Calculations on gaseous Ru(C2H4)(CO)4 (name: tetracarbonyl(ethylene)ruthenium) with binary-encounter-Bethe (BEB) theory on G0W0 levels//ωB97X-D3(BJ) (remark: not checked against measurements) yield a maximum total electron-impact ionization cross section of 23.6 Å² and an electron impact energy at maximum σ_ion of 84 eV.

Calculations on an O vacancy near the interface of SiO2 on the polar faces of 4H-SiC (model 3) (1.9 Å into the amorphous SiO2 from interface 1, the Si face, (0001), of 4H-SiC against SiO2, total charge 0, reaction: Si-Si + H2 → Si-H + H-Si) with r2SCAN+rVV10 + transition-state theory with a kT/h prefactor (remark: one path at one site in one model; not checked against measurements) yield a log10 k_r (s⁻¹, ZPE-corrected, T = 125 °C) of -18.5 and a log10 k_r (s⁻¹, ZPE-corrected, T = 400 °C) of -5.4.

With LC-ωPBE, we obtain for an In DB (neighbors: 2 As, 1 O) near the Al₂O₃/InAs(001) interface (In-terminated InAs) (0.7 Å into the InAs from interface 2, the lower cation-terminated (001) face of InAs against Al2O3, total charge 0, reaction: In• + H2O → In-OH + H) (remark: one path at one site in one model; the released atom ends up bonded, not free; an end point may not be fully relaxed; the products have a lower arrangement; not checked against measurements) a reverse barrier of 0.02 eV.

With r2SCAN, we obtain for an N vacancy with added OH near the interface of Si3N4 on the polar faces of GaN (1.2 Å into the amorphous Si3N4 from interface 1, the Ga face, (0001), of GaN against Si3N4) (remark: one site in one model; the passivant doesn't stay bonded at the defect; this method missed its lab check) a length of the N-H bond, charge +2 of 1.033 Å, an ω_e of the N-H stretch, charge state +2 of 3202 1/cm, an anharmonic ν̃(N–H) stretch, charge state +2 of 2986 1/cm, a harmonic ω(N-D) at charge state +2 of 2339 1/cm and an anharmonically corrected N-D stretch wavenumber for charge state +2 of 2224 1/cm.

Calculations on a tin-on-gallium substitution adjacent to the nitrogen vacancy in GaN (charge +1, spin 1/2, about C1 symmetry, nucleus: N with 3 Ga at 1.95 Å and 1 Sn at 2.10 Å, 5.05 Å from the atom with the most spin) with HSE06 yield an isotropic hyperfine parameter A_iso of ¹⁴N of 24.1 MHz, a nitrogen-14 anisotropic hyperfine parameter (A∥ − a)/2 of 2.25 MHz, a ¹⁴N nuclear quadrupole coupling constant of 0.68 MHz, an asymmetry parameter η of 0.49, an integrated spin magnetization in the atom's Voronoi volume of 0.049 electrons and a N_s↑ − N_s↓ in the atom's PAW sphere of 0.008 electrons.

With PBEsol, we obtain for a random distribution of S on the Al sublattice of Al [Fm3̄m, No. 225] (defect-to-lattice-site ratio 2.9:100) (remark: many defects may have changed form on relaxing) a smallest nearest-neighbour separation between sulfur atoms of 2.95 Å, a minimum S–Al nearest-neighbor distance of 2.31 Å and a smallest nearest-neighbour separation between aluminum atoms of 2.67 Å.

Calculations on decomposition of adsorbed Ir(CH₂CHCH₂)₃ to adsorbed Ir(CH₂CHCH₂)₂ and adsorbed CH₂CHCH₂ on Ir(211) with 7.7 preadsorbed O atoms per nm² (A = 1.82 nm²) with RPBE//rev-vdW-DF2 (remark: it binds differently on the clean surface) yield a ΔΔE_TS (covered − clean, each vs. gas phase) of 4.96 eV.

With PBEsol ΔSCF on HSE06 geometries, we obtain for a Si atom (bonded to 1 H at 1.49 Å, 2 O at 1.63 Å and 1 Ge at 2.46 Å; bonded to the added H; 0.5 Å into the amorphous SiO2 from the Si0.75Ge0.25/SiO2 interface at the channel's upper face) at interstitial H (charge 0; spin moment 1 μB; 1.4 Å into the amorphous SiO2 from the Si0.75Ge0.25/SiO2 interface at the channel's upper face) in a stack of HfO₂/SiO₂ on strained Si₀.₇₅Ge₀.₂₅(001) with the in-plane lattice constant of Si (remark: atoms' shifts narrowly missed their lab check; one small model of the interface; the alloy is an ordered stand-in; the frozen core made Si's shifts 12% too large in test molecules; includes this model's interface dipole) an initial-state component of the Si 2p binding-energy shift, referenced to the average peak position inside the pristine Si₀.₇₅Ge₀.₂₅ of 1.03 eV and a Si 2p CLS, final-state term (zero at the mean line inside defect-free Si₀.₇₅Ge₀.₂₅) of 0.79 eV.

With PBEsol on HSE06 geometries, we obtain for a titanium-on-hafnium substitution adjacent to hydrogen in an interstitial position in ferroelectric orthorhombic HfO₂ (charge +2, spin 1/2, about C1 symmetry, nucleus: O with 3 Hf at 2.01 to 2.20 Å, 4.97 Å from the atom with the most spin) (remark: the electron may be partly the host's own) an isotropic hyperfine interaction with the oxygen-17 nucleus of -2.79 MHz, a ¹⁷O anisotropic HFCC A_aniso (A∥ = A_iso + 2A_aniso) of -5.25 MHz, a C_Q(¹⁷O) of 1.58 MHz and an integrated spin magnetization in the atom's Voronoi volume of 0.033 electrons.

Calculations on one impact of a neutral 25 eV Ne atom on bare Mo(110) (incident along the normal, on a line that passes 0.87 Å from Mo at the top and 0.84 Å from Mo 2.1 Å below the top, slab at 0 K, at the moment of the greatest force on the projectile) with r2SCAN (remark: not checked against measurements; one trajectory, not a mean) yield a system potential energy measured from that of the unperturbed target and the free projectile of 15.87 eV.

With ωB97M-V/SMD//B3LYP-D4, we obtain for the aqueous reaction H3PO4 + Sn(OH)3(NHSnF3) → SnF3(OP(O)(OH)2) + Sn(OH)3(NH2) (undissociated molecules at 1 mol/L in pure water, no explicit solvent) (remark: checked against only a few measurements) a reaction free energy at 25 °C of 12.1 kJ mol⁻¹ and a ΔE_rxn (electronic) of 15.7 kJ mol⁻¹.

With LAK on r2SCAN geometries, we obtain for an In atom (bonded to 5 O at 2.03 to 2.32 Å) in In₂O₃ (amorphous) (no defects, quench #7) (remark: such values missed their lab check, which had only other elements; a learned potential made the glass) a QCC C_Q for In-115 of -245 MHz.

Calculations on orthorhombic antipolar ZrO₂ (space group No. 61, Pbca) containing lanthanum on 6.25% of its cation sites and charge-balancing oxygen vacancies on 1.56% of its O sites (polar-phase (001) in-plane lattice, ε_∥ = -3%, this phase in its lowest-energy epitaxial orientation, single quasirandom Zr₃₀La₂O₆₃ supercell) with HSE06 on r2SCAN+rVV10 geometries (remark: not checked against measurements) yield an energy of the highest filled state with respect to the polar Pca2_1 film's, with the anions as the alignment reference of -0.11 eV and a CBM relative to the polar Pca21 film's CBM, anion-aligned of -0.18 eV.

With binary-encounter-Bethe (BEB) theory on G0W0 levels//ωB97X-D3(BJ), we obtain for gaseous MoCl2Br3 (name: tribromodichloromolybdenum) (remark: not checked against measurements) a total ionization cross section at an incident electron energy of 70 eV of 24.8 Å², a total ionization cross section at an incident electron energy of 100 eV of 23.4 Å², a total ionization cross section at an incident electron energy of 200 eV of 17.7 Å², a total ionization cross section at an incident electron energy of 500 eV of 10.0 Å² and a total ionization cross section at an incident electron energy of 1000 eV of 5.99 Å².

Calculations on a carbon-on-oxygen substitution adjacent to potassium in an interstitial position in α-quartz SiO₂ (lowest-energy configuration for each charge state) with HSE06 (remark: not checked against measurements) yield a (0/−) thermodynamic transition level above the valence band edge of 4.17 eV, a pressure coefficient of ε(0/-1) − E_V of -2 meV/GPa and a shift per unit pressure of the (0/-1) trap depth measured from the conduction band edge, E_C − E_T of 107 meV/GPa.

With LDA, we obtain for an uncharged 180° domain wall in an SnS-type monolayer of Ge2SSe (Ge and S above, Ge and Se below) (started on a row with a lower metal, two walls per 10 cells) (remark: not checked against measurements; the wall may be at a saddle, and functionals differ widely) a wall line energy γ_DW (negative values indicate a preference for stripes) of 46.08 meV/Å, a wall width from the steepest gradient between rows of 6.6 Å and a polar displacement ratio u_max/u_0 (peak between walls over uniform layer) of 0.97.

With harmonic transition-state theory on optB88-vdW//rev-vdW-DF2, we obtain for the reaction Ru(chd)* + O* → Ru* + cyclo[CH(O)CH₂CH₂CHCHCH]* on Ru(101̄1) (chd: 1,3-cyclohexadiene) (remark: the same calculation in rev-vdW-DF2 missed its lab check on barriers; an adsorbate's ring lies on the surface, and has nearly left its metal; the saddle is only one stage's, and another may be higher; DFT didn't follow the whole path) a log10 of the site-normalized forward rate constant in s⁻¹ at unit coverages, 200 °C of -8.7, a log10 of the site-normalized forward rate constant in s⁻¹ at unit coverages, 300 °C of -5.1 and a log10 of the site-normalized forward rate constant in s⁻¹ at unit coverages, 400 °C of -2.5.

With HSE06 on r2SCAN geometries, we obtain for an O atom (bonded to 3 In and 1 Ga; 2.71 Å from the defect) at an O vacancy with one H 6.8 Å away (charge +1; as H on metal; the missing O was bonded to 2 In, 1 Ga and 1 Zn; the metals nearest to the vacant site are Zn at 1.9 Å, In at 1.9 Å, Ga at 2.3 Å, In at 2.5 Å and In at 3.4 Å) in amorphous indium gallium zinc oxide with an atomic ratio of In:Ga:Zn = 3:2:1 (remark: such values missed their lab check; a learned potential made the glass; includes a lasting rearrangement of the glass) an oxygen-17 quadrupolar coupling C_Q of -1.67 MHz.

With r2SCAN+rVV10 on rev-vdW-DF2 geometries, we obtain for an ordered monolayer of the carboxylic acid C3H6O2 (R-COOH → RCOO* + ½ H2, R = ethyl) on pristine Ag(111) (grafting density 5.56 molecules/nm², 2 per simulation cell) (remark: this kind of calculation missed its lab check; such changes were mostly too negative) a Φ_coated − Φ_uncoated of -0.15 eV.

Calculations on Irᵢ migration in Ni₂Si [Pnma, No. 62] (c > a > b) with r2SCAN (remark: not checked against measurements; the whole cell distorts, so it may depend on the cell's size) yield an E_m along [010] of 1.88 eV, an activation energy for migration in three dimensions of 2.02 eV and a solution energy at the highest saddle point, relative to bulk Ir of 4.89 eV.

Calculations on one N2 molecule in amorphous phase of GeSe (at the minimum-energy site of one simulation cell, centre 2.22 Å from the closest atom of the guest-free glass, closest contact N···Ge = 2.95 Å) with rev-vdW-DF2 on r2SCAN+rVV10 geometries (remark: not checked against measurements; a learned potential made the glass; bonds of the glass change) yield an incorporation energy E_inc (free-gas reference, negative means bound) of 0.55 eV.

Calculations on Ga+Gd co-substituted AlN in the zinc blende structure (cation site fractions: Ga 12.5%, Gd 12.5%) (relaxed lattice parameters and positions (zero stress), one Al₃₆Ga₆Gd₆N₄₈ SQS, no configurational averaging) with r2SCAN+rVV10 (remark: not checked against measurements) yield a relative energy (wurtzite phase = 0) of 41.1 meV per formula unit.

Calculations on yttrium- and gadolinium-doped Pca2_1 HfO₂ with the two dopants on 6.25% and 6.25% of the cation sites respectively and 3.12% of the O sites vacant for charge compensation (stress-free, single Hf₂₈Y₂Gd₂O₆₂ special quasirandom structure, lowest-barrier path found without constraints for polarization reversal in 32 formula units) with r2SCAN (remark: not checked against measurements) yield a switching barrier E_b of 38.1 meV per formula unit.

With rev-vdW-DF2//r2SCAN+rVV10, we obtain for the reaction HF(g) → F(surface) + 1/2 H2(g) on 4H-SiC(112̄0) with 3.7 F per nm² adsorbed onto the initially bare surface (cell area 1.07 nm²) (remark: r2SCAN+rVV10 missed its lab check on metals) a coverage-averaged reaction energy, 0 → this coverage of -1.68 eV.

Calculations on a surface Si atom (bonded to 3 N, and to O of the adsorbate; 0.3 Å below the adsorbate-free surface's top heavy atom; Si-N 1.69 to 1.72 Å, Si-adsorbate O 1.74 Å) beside reacted dicobalt hexacarbonyl tert-butylacetylene (split into C12H9Co2O6 (on N and Si) and H (on N)) on pristine (0001) facet of β-phase Si₃N₄ (surface coverage 0.67 nm⁻²) with PBEsol ΔSCF on r2SCAN+rVV10 geometries (remark: its lab check passed, but had no case like this; the surface is metastable, as it has a lower form; other products may be lower) yield a Si 2p3/2 BE (vs. E_vac of the adsorbate-free surface, one-point calibration to experiment) of 107.61 eV and a Si 2p3/2 core-level shift with respect to the substrate line of 0.89 eV.

Calculations on an O atom (bonded to 1 In and 3 Zn; 2.79 Å from the defect) at an O vacancy with one H 2.2 Å away (charge -1; as H on metal; the missing O was bonded to 1 In and 3 Zn; the metals nearest to the vacant site are Zn at 1.5 Å, In at 1.9 Å, Zn at 2.4 Å, Zn at 2.5 Å and Zn at 3.7 Å) in amorphous indium gallium zinc oxide with an atomic ratio of In:Ga:Zn = 2:1:2 with r2SCAN (remark: such values missed their lab check; a learned potential made the glass; metals trap two of the electrons, and in HSE06 such forms are almost never as stable as charge +1) yield an oxygen-17 quadrupolar coupling C_Q of 4.48 MHz and an electric field gradient asymmetry parameter of 0.46.

With DD-PBE0 on HSE06 geometries, we obtain for a silver-on-aluminum substitution in AlN (charge 0, spin 1, about C1 symmetry, nucleus: N with 3 Al at 1.83 to 1.87 Å and 1 Ag at 2.12 Å, 3.49 Å from the atom with the most spin) an isotropic hyperfine parameter A_iso of ¹⁴N of 5.44 MHz, a nitrogen-14 anisotropic hyperfine parameter (A∥ − a)/2 of 6.10 MHz, a ¹⁴N nuclear quadrupole coupling constant of 2.47 MHz and an integrated spin magnetization in the atom's Voronoi volume of 0.265 electrons.

With r2SCAN+rVV10, we obtain for the reaction Si-O + H2 → Si-H + H-O of one molecule with one Si-O bond in amorphous Hf2Si2O5N2 (at one 1.61 Å bond picked for a low transition state, with the attacked Si bonded to 3 O and 1 N, and the leaving O to 1 Si and 1 Hf at an angle of 97° to the bond) (remark: this method missed its lab check on reaction energies; a learned potential made the glass; other bonds change too; the search is unsure in glasses with a metal; the attacked bond doesn't fully break) a Δ_rE relative to the infinitely separated molecule and glass, negative if exoergic of 0.98 eV.

Calculations on 1/3[112̄0](0001) slip in SnCo [P6/mmm, No. 191] (interplanar spacing 2.10 Å at the slip plane) with RPBE on r2SCAN geometries (remark: not checked against measurements) yield an unstable SFE with out-of-plane relaxation only of 1062 mJ/m².

Calculations on a silver-on-zinc substitution adjacent to a sodium-on-zinc substitution in ZnO (charge 0, spin 1, about Cs symmetry, nucleus: O with 2 Zn at 1.95 Å, 1 Ag at 2.06 Å and 1 Na at 2.24 Å, 2.06 Å from the atom with the most spin) with PBEsol on HSE06 geometries yield an isotropic hyperfine interaction with the oxygen-17 nucleus of -14.1 MHz, a ¹⁷O anisotropic HFCC A_aniso (A∥ = A_iso + 2A_aniso) of -20.2 MHz, a C_Q(¹⁷O) of -5.00 MHz and an integrated spin magnetization in the atom's Voronoi volume of 0.314 electrons.

With TASK, we obtain for V_O + Cl near the interface of a-HfO₂ on a-SiO₂ (at a depth of 2.7 Å in amorphous HfO₂ from interface 1) (remark: one site in one model; one charge is only metastable; the glass itself may hold the carrier; involves a charge at which the stack's own anions bond to each other; the same calculation in HSE06 missed its lab check) a thermodynamic transition level ε(+3/+2) relative to the valence band maximum of amorphous HfO₂ of -0.18 eV and a thermodynamic transition level ε(+3/+1) relative to the valence band maximum of amorphous HfO₂ of -0.20 eV.

With ωB97M-V/C-PCM//B3LYP-D4, we obtain for silicon oxidation by aqueous H₂O₂ in the cluster approximation (Si-Si bond of SiH₂(SiH₃)-SiH₃) (microsolvated with 1 extra H2O, 1 mol·L⁻¹ etchant, oxidation in several steps) (remark: this method missed its lab check) a Gibbs energy of activation at 25 °C taken as the largest increase from the reactants or any preceding minimum of 149.4 kJ mol⁻¹ and a base-10 logarithm of the per-bond Eyring rate in s⁻¹ at 25 °C and an etchant concentration of 1 mol L⁻¹ of -13.4.